- LaNiSb (P63/mmc): DFT-LDA DOS within ~0.2 eV of EF 0.526 states/eV per atom
- (010) Y6BiSe5 surface (C2/m), 6.1 Å slab: DFT (PBEsol) workfunction 2.82 eV